DFT results

Formula  Space group  System  Method  Remark  Result
hydroxyl-covered β-Ga2O3(010) slab with 5.8 terminal and 5.8 bridging OH per nm² of surface  -  O atom (in C2H6GaO3; bonded to 2 O; accepting an H bond from O) of the adsorbed product of the step O-GaMe2* + O3 → O-GaMe(OOOMe)* (earlier: GaMe3 binds at O-H and loses Me as CH4), surface concentration Γ = 0.73 nm⁻²  r2SCAN on r2SCAN+rVV10 geometries  the product may have lower forms; less sure, as electrons probably drifted into a level that the hole pulls down  Bader charge of O (with the core hole, counting its charge) -0.02 e; adsorbate's gain of Bader electrons with the core hole (which overstates the charge transfer) 0.27
clean surface of Al2O3 in the amorphous phase  -  O atom (bonded to H and C, and to Al of the surface) of intact adsorbed acetylacetone (enol), surface concentration Γ = 0.90 nm⁻²  r2SCAN on r2SCAN+rVV10 geometries  one small patch, and a learned potential made the glass; at best metastable, as a reacted form is lower  Bader charge of O (ground state) -1.22 e; Bader charge of O (with the core hole, counting its charge) -0.95 e; adsorbate's gain of Bader electrons with the core hole (which overstates the charge transfer) 0.15
monoclinic HfO2(-111) hydroxylated to 2.3 bridged and 2.3 terminal OH groups/nm²  -  O atom (in C2CoNO3; bonded to C; one of 2 alike) of the adsorbed product of the step Co(CO)3(NO) → Co(CO)2(NO)* + CO, surface concentration Γ = 0.76 nm⁻²  r2SCAN on r2SCAN+rVV10 geometries  the product may have lower forms  Bader charge of O (ground state) -1.14 e; range of the initial-state O 1s shifts over the like atoms (highest less lowest) 0.08 eV
cubic Y2O3  Ia-3  Al on Y's site next to Zr on Y's site, charge +1, on the Y site with 6 O at 2.28 Å and the Y site with 6 O at 2.25 to 2.33 Å  r2SCAN meta-GGA  -  Bader charge of O (one atom 1.6 Å from the defect's centre) -1.40 e; Bader charge of O (one atom 1.7 Å from the defect's centre) -1.39 e; Bader charge of O (mean over 2 atoms 2.5 Å from the defect's centre) -1.56 e; Bader charge of O (one atom 2.8 Å from the defect's centre) -1.44 e; Bader charge of O (one atom 2.9 Å from the defect's centre) -1.57 e; Bader charge of Y (mean over 2 atoms 2.9 Å from the defect's centre) 2.21 e
pristine hexagonal La2O3(0001)  -  surface O atom (bonded to N of the adsorbate; 2.7 Å above the adsorbate-free surface's top heavy atom) beside reacted NF3 (split into NO (with O from the slab, on La and O) and 3 × F (on La)), surface concentration Γ = 0.83 nm⁻²  r2SCAN on r2SCAN+rVV10 geometries  other products may be lower; a little less sure, as it converged slowly  Bader charge of O (with the core hole, counting its charge) -0.39 e
bare, unpassivated (111) Cu2O  -  surface O atom (bonded to 2 Cu, and to C of the adsorbate; 0.1 Å above the adsorbate-free surface's top heavy atom) beside intact adsorbed Mo(CO)6, surface concentration Γ = 0.81 nm⁻²  r2SCAN on r2SCAN+rVV10 geometries  another termination may be more stable; the surface is metastable, as it has a lower form; partly dissociated, with a bond stretched by over 18%; includes a rearrangement of the slab; a bond of the surface opens  Bader charge of O (ground state) -1.18 e
dimerized Ge(100) (2×1) fully covered by OH/H pairs, one per dimer, with the OH groups in line along one side of the row  -  surface O atom (bonded to Ge, and to Al of the adsorbate; level with the adsorbate-free surface's top heavy atom) beside the adsorbed product of the step O-H* + AlMe2(OiPr) → O-AlMe(OiPr)* + CH4, surface concentration Γ = 0.78 nm⁻²  r2SCAN on r2SCAN+rVV10 geometries  the product may have lower forms  Bader charge of O (ground state) -1.39 e; Bader charge of O (with the core hole, counting its charge) -0.83 e
zircon-type hafnium silicate  -  phosphorus-titanium pair (PSi–TiHf), charge state +1  r2SCAN meta-GGA  -  Bader charge of O (mean over 2 atoms 1.3 Å from the defect's centre) -1.47 e; Bader charge of O (mean over 2 atoms 2.2 Å from the defect's centre) -1.43 e; Bader charge of O (mean over 2 atoms 2.7 Å from the defect's centre) -1.43 e; Bader charge of O (mean over 2 atoms 2.8 Å from the defect's centre) -1.48 e; Bader charge of O (mean over 2 atoms 3.5 Å from the defect's centre) -1.43 e; Bader charge of Si (one atom 4.4 Å from the defect's centre) 3.19 e
romarchite (tin monoxide)  -  indium-vacancy pair (InSn–VO), charge state -1  r2SCAN meta-GGA  the vacancy's electrons may be shared out unevenly  Bader charge of O (mean over 2 atoms 2.2 Å from the defect's centre) -1.31 e; Bader charge of Sn (mean over 2 atoms 2.7 Å from the defect's centre) 0.94 e; Bader charge of Sn (one atom 2.8 Å from the defect's centre) 0.86 e; Bader charge of O (one atom 3.0 Å from the defect's centre) -1.31 e; Bader charge of O (mean over 2 atoms 3.6 Å from the defect's centre) -1.31 e; Bader charge of Sn (mean over 4 atoms 3.8 Å from the defect's centre) 1.31 e
NiSi(010) (clean surface, Pnma indexing, b = shortest axis)  -  O atom (bonded to C, and to Si of the surface) of intact adsorbed HCHO, surface concentration Γ = 0.89 nm⁻²  r2SCAN on r2SCAN+rVV10 geometries  the thin slab distorts; the surface is metastable, as it has a lower form  Bader charge of O (ground state) -1.36 e; Bader charge of O (with the core hole, counting its charge) -0.82 e; adsorbate's gain of Bader electrons with the core hole (which overstates the charge transfer) 0.44
α-cristobalite SiO2(101) with 4.9 Q³ silanols/nm²  -  surface O atom (bonded to H and Si, and to In of the adsorbate; donating an H bond to O; 0.1 Å below the adsorbate-free surface's top heavy atom) beside the adsorbed product of the step O-InCl2* + Sb(SiMe3)3 → O-InCl(Sb(SiMe3)2)* + SiMe3Cl (earlier: InCl3 monomer binds at O-H and loses Cl as HCl), surface concentration Γ = 0.61 nm⁻²  r2SCAN on r2SCAN+rVV10 geometries  the product may have lower forms  Bader charge of O (ground state) -1.47 e
HfZrO4  Pc  Sr on Hf's site next to Ti on Hf's site, polar orthorhombic phase, Hf and Zr in alternate (001) planes, charge -2  r2SCAN meta-GGA  -  Bader charge of O (one atom 1.0 Å from the defect's centre) -1.19 e; Bader charge of O (one atom 2.3 Å from the defect's centre) -1.30 e; Bader charge of O (mean over 2 atoms 2.5 Å from the defect's centre) -1.31 e; Bader charge of O (one atom 2.6 Å from the defect's centre) -1.31 e; Bader charge of O (one atom 2.8 Å from the defect's centre) -1.31 e; Bader charge of O (mean over 2 atoms 3.1 Å from the defect's centre) -1.34 e
zinc oxide  -  lithium-lithium pair (Li_Zn–Li_i), charge state 0  r2SCAN meta-GGA  -  Bader charge of O (one atom 3.7 Å from the defect's centre) -1.29 e
additional O atom in a-Ru80P20  -  in one cell, at the highest saddle of the easiest endless path, with nearby atoms Ru 1.95, Ru 2.00, Ru 2.03, Ru 2.06 Å away  r2SCAN meta-GGA  a learned potential made the glass  Bader charge of O -1.01 e; rough partial volume of O 10.2 Å³; largest displacement of a host atom (one of Ru) 0.45 Å
a-InGaZnO4 functionalized with OH at 6.9 groups/nm²  -  surface O atom (bonded to H and In; accepting an H bond from F; 0.2 Å above the adsorbate-free surface's top heavy atom) beside intact adsorbed HF, surface concentration Γ = 0.86 nm⁻²  r2SCAN on r2SCAN+rVV10 geometries  one small patch, and a learned potential made the glass; the surface is metastable, as it has a lower form; at best metastable, as a reacted form is lower; a bond of the surface opens  Bader charge of O (ground state) -1.30 e; Bader charge of O (with the core hole, counting its charge) -0.79 e
OH-terminated anatase TiO2(001) (4.7 terminal OH nm⁻²)  -  O atom (in C2H3O2; bonded to C; accepting 2 H bonds from O) of the adsorbed product of the step OH* + AcOH → OAc* + H2O, surface concentration Γ = 0.78 nm⁻²  r2SCAN on r2SCAN+rVV10 geometries  the real surface's full reconstruction is left out; the product may have lower forms  Bader charge of O (ground state) -1.21 e; Bader charge of O (with the core hole, counting its charge) -0.70 e; adsorbate's gain of Bader electrons with the core hole (which overstates the charge transfer) 0.25
bare Ir(111)  -  O atom (bonded to W, and to Ir of the surface) of intact adsorbed WOCl4, coverage 0.98 per nm²  r2SCAN on r2SCAN+rVV10 geometries  partly dissociated, with a bond stretched by over 18%; at best metastable, as a reacted form is lower  Bader charge of O (ground state) -0.83 e; Bader charge of O (with the core hole, counting its charge) -0.62 e; adsorbate's gain of Bader electrons with the core hole (which overstates the charge transfer) 0.87
hydroxylated m-ZrO2(-111) slab with 4.5 bridge-bonded OH per nm² of surface  -  surface O atom (bonded to Zr, and to Ga of the adsorbate; accepting an H bond from O; 0.3 Å above the adsorbate-free surface's top heavy atom) beside the adsorbed product of the step O-H* + GaMe3 → O-GaMe2* + CH4, surface concentration Γ = 0.75 nm⁻²  r2SCAN on r2SCAN+rVV10 geometries  the product may have lower forms  Bader charge of O (ground state) -1.26 e; Bader charge of O (with the core hole, counting its charge) -0.76 e
(0001)-oriented β-Si3N4 with surface concentrations of 6.0 × 10¹⁴ NH2/cm² and 6.0 × 10¹⁴ NH/cm²  -  O atom (in C6H14O3V; bonded to C and V; accepting an H bond from N; one of 2 alike) of the adsorbed product of the step N-H* + VO(OiPr)3 → N-VO(OiPr)2* + iPrOH, surface concentration Γ = 0.67 nm⁻²  r2SCAN on r2SCAN+rVV10 geometries  the product may have lower forms  Bader charge of O (ground state) -1.12 e; Bader charge of O (with the core hole, counting its charge) -0.69 e; adsorbate's gain of Bader electrons with the core hole (which overstates the charge transfer) 0.24
bare, unpassivated (110) In0.5Ga0.5As  -  O atom (bonded to 2 O) of intact adsorbed O3, surface concentration Γ = 0.69 nm⁻²  r2SCAN on r2SCAN+rVV10 geometries  the alloy is an ordered stand-in; at best metastable, as a reacted form is lower; less sure, as electrons probably drifted into a level that the hole pulls down  Bader charge of O (with the core hole, counting its charge) -0.07 e; adsorbate's gain of Bader electrons with the core hole (which overstates the charge transfer) 0.59
bare (111)-oriented platinum surface  -  O atom (bonded to C, and to Pt of the surface) of intact adsorbed acetic acid, surface concentration Γ = 0.94 nm⁻²  r2SCAN on r2SCAN+rVV10 geometries  -  Bader charge of O (ground state) -1.13 e; Bader charge of O (with the core hole, counting its charge) -0.71 e; adsorbate's gain of Bader electrons with the core hole (which overstates the charge transfer) 0.51
TiN(001)/a-HfO2/TiN(001) MIM structure  -  O atom (bonded to 3 Hf at 1.99 to 2.19 Å; 2.2 Å from the defect's centre; 3.6 Å into the amorphous HfO2 from the electrode's outer plane) at interstitial F (1.7 Å into the amorphous HfO2 from the electrode's outer plane) in a stack  r2SCAN meta-GGA  one small model of the interface; the stack has a lower, rebuilt form; includes a wider rearrangement of the stack; atoms move off their sites  Bader charge of O (ground state) -1.32 e; gain of electrons on the atom with a core hole (in the bands within about 1 eV of the Fermi level) 0.00
orthorhombic Hf0.5Zr0.5O2 slab between the (111) surfaces of two TiN electrodes, with a further 5.6 O atoms per square nanometre  -  O atom (bonded to 2 Hf at 2.05 to 2.30 Å and 2 Zr at 2.10 to 2.46 Å; 2.5 Å from the defect's centre; 4.1 Å into the orthorhombic Hf0.5Zr0.5O2 from the electrode's outer plane that the polarization points away from) at an O vacancy (4.0 Å into the orthorhombic Hf0.5Zr0.5O2 from the electrode's outer plane that the polarization points away from) in a stack  r2SCAN meta-GGA  one small model of the interface; the oxide has a head-to-head domain wall  Bader charge of O (ground state) -1.39 e; gain of electrons on the atom with a core hole (in the bands within about 1 eV of the Fermi level) 0.00
a-Ta2O5 functionalized with OH at 4.7 groups/nm²  -  surface O atom (bonded to Ta, and to Si of the adsorbate; accepting an H bond from O; 1.2 Å below the adsorbate-free surface's top heavy atom) beside reacted SiCl4 (split into Cl3Si (on O) and Cl (with no bond to the surface)), surface concentration Γ = 0.79 nm⁻²  r2SCAN on r2SCAN+rVV10 geometries  one small patch, and a learned potential made the glass; the surface is metastable, as it has a lower form; other products may be lower  Bader charge of O (ground state) -1.45 e; Bader charge of O (with the core hole, counting its charge) -0.85 e